Simulation summary

Formula; Space group; Case; Theory; Remark; Principal ²⁷Al hyperfine value (smallest in size) [MHz]; Principal ²⁷Al hyperfine value (middle in size) [MHz]; Principal ²⁷Al hyperfine value (largest in size) [MHz]
aluminum nitride AlN; -; carbon interstitial defect, charge +1, spin 1/2, about Cs symmetry, nucleus: Al with 4 N at 1.85 to 1.91 Å, 1.91 Å from the atom with the most spin; hybrid DFT (HSE06); the isotropic part lacks core polarization; -4.49; -5.79; -7.23
α-Al2O3; R-3c; C on Al's site, charge +2, spin 1/2, about C1 symmetry, nucleus: Al with 6 O at 1.86 to 2.02 Å, 2.02 Å from the atom with the most spin; hybrid DFT (HSE06); the isotropic part lacks core polarization; -8.83; -11.5; -11.7